When MnO2SSeSr2Zn (P3m1) (superlattice, 1/1 stacking) is calculated with DFT-HSE06, the reflectance at 589 nm is 13.38 %, the real part of the complex refractive index at 589 nm is 2.154, the extinction coefficient k at 589 nm is 0.000, the real part of the complex refractive index at 193 nm is 2.431 and the extinction coefficient k at 193 nm is 0.902. We ran DFT (LDA) on a 2D sheet of HSe2V (2L, θ = 180°, Se atop H) and found that its calculated bandgap is 1.13 eV. We ran PBEsol+DMFT on a 2D sheet of AsNi2Se2 and found that its calculated bandgap is 0.00 eV. We ran GAM on intermetallic MoPt2Pd2 (C2/m) and found that its DOS within ~0.4 eV of EF is 0.840 states/eV per atom. When intermetallic VCr2 (I4/mmm) is calculated with DFT-PBEsol, the volume is 11.6 A^3/atom. We ran PET-OMat-S (machine-learned potential) on AlGaS2Te (Pmm2) (superlattice, 2/2 stacking) and found that its Voigt–Reuss–Hill shear modulus is 18.69 GPa, its isotropic Young's modulus in the Voigt–Reuss–Hill (VRH) scheme is 44.74 GPa, its ν_VRH is 0.197, its aggregate compressional wave velocity VP is 3.711 km/s, its vt (polycrystal) is 2.280 km/s and its Debye temperature (elastic) is 250.8 K. We ran AM05 on Ag2GeSiY2 (P-6m2) (superlattice, 1/1 stacking) and found that its DOS within ~0.4 eV of EF is 0.391 states/eV per atom. We ran DFT-r2SCAN on MoWPt2Pd2 (Pmm2) (2 + 2 superlattice) and found that its D_calc is 16.26 g cm⁻³, its mean nearest-neighbour distance is 2.727 Å, its lattice parameter a is 2.766 Å, its lattice constant b is 3.948 Å, its cell length c is 16.51 Å and its mean nearest-neighbour (NN) distance of molybdenum for a coordination number of 12 is 2.768 Å. We ran DFT-r2SCAN on the zinc silicide Zn2Si (Fm-3m) and found that its bulk modulus K is 83 GPa. We ran DFT (LDA) on chalcopyrite BCuS2 and found that its formation energy from the elements is -0.52 eV/atom. When intermetallic NbNi3 (P63/mmc) is calculated with DFT (LDA) (remark: doubtful: it includes the strain energy of another functional's geometry), the formation energy from the elements is -0.33 eV/atom. In the lab, NbNi3 (δ) shows a formation enthalpy of -130 kJ/mol. When C3Hf4N3Y2 (P2/c) (superlattice, 2/2 stacking) is calculated with DFT-PBEsol, the formation energy from the elements is -1.43 eV/atom. We ran RPA@r2SCAN on PdPtNi2Ge2 (P4mm) (1 + 1 superlattice) and found that its formation energy from the elements is -0.41 eV/atom. When Cd2Hg2SeTe3 (P3m1) (superlattice, 2/2 stacking) is calculated with DFT-r2SCAN, the volume is 33.8 A^3/atom. When intermetallic Ta2NiRh (Pmm2) (superlattice, 1/1 stacking) is calculated with DFT (LDA) (remark: doubtful: it includes the strain energy of another functional's geometry), the formation energy from the elements is -0.28 eV/atom. We ran DFT-r2SCAN on Ge3MoSiW (Cm) (superlattice, 2/2 stacking) and found that its volume is 14.6 A^3/atom. When the lanthanum yttrium aluminum oxide LaYAl2O6 (P4/mmm) (superlattice, 1/1 stacking) is calculated with DSH, the median optical transition energy is 11.65 eV. When intermetallic Co6NiPt (P4/mmm) (superlattice, 1/1 stacking) is calculated with PBEsol+DMFT, the largest long-lived d-shell local moment in the paramagnetic state is 0.980 μ_B, the maximum instantaneous local moment of a d shell is 1.676 μ_B and the effective mass enhancement is 2.431. We ran HISS on Zr2PtCo3Si2Ge2 (Pmm2) (1 + 1 superlattice) and found that its DOS within ~0.4 eV of EF is 0.285 states/eV per atom. We ran DFT-HSE06 on the magnesium manganese tungsten oxide MgMnW2O8 (P-1) (superlattice, 2/2 stacking) (remark: not the ground state) and found that its calculated bandgap is 3.35 eV. We ran PET-OMAD-S (machine-learned potential) on Ag2AsS4Sn (P1) and found that its bulk modulus K is 52 GPa. We ran DFT-r2SCAN on the hafnium titanium germanide HfTiGe4 (Amm2) and found that its formation energy from the elements is -0.44 eV/atom. When Mn2AlIn (P4/mmm) is calculated with PBEsol+SOC, the magnetic moment per atom is 1.28 μB/atom. When MnP-type palladium monogermanide is calculated with DFT (LDA) (remark: doubtful: it includes the strain energy of another functional's geometry), the formation energy from the elements is -0.51 eV/atom. We ran mBEEF on intermetallic AgCu (R-3m) (remark: doubtful: it includes the strain energy of another functional's geometry) and found that its formation energy from the elements is 0.12 eV/atom. When Pb3SnTe4 (C2/m) is calculated with DFT-HSE06, the calculated bandgap is 0.88 eV. We ran HSE12s on intermetallic Hf3Zr3PtPd (R3) (superlattice, 1/1 stacking) and found that its calculated bandgap is 0.00 eV. We ran PET-OMat-S (machine-learned potential) on intermetallic HfTiNb4 (Amm2) (superlattice, 1/1 stacking) and found that its Debye temperature (elastic) is 189.6 K. When Bi2Cs3RbSb2Sn4 (Cm) (superlattice, 1/1 stacking) is calculated with DFT-r2SCAN, the formation energy from the elements is -0.40 eV/atom. We ran DFT-r2SCAN on intermetallic Zr2Ti2Ag (Cmme) (superlattice, 2/2 stacking) and found that its mean nearest-neighbour (NN) distance of titanium for a coordination number of 12 is 2.966 Å. We ran HISS on the tantalum niobium nitride TaNbN2 (Pmma) (superlattice, 1/1 stacking) and found that its volume is 10.4 A^3/atom. When Al2AsP (P-6m2) (superlattice, 3/3 stacking) is calculated with DFT-r2SCAN, the Debye temperature (elastic) is 436.3 K.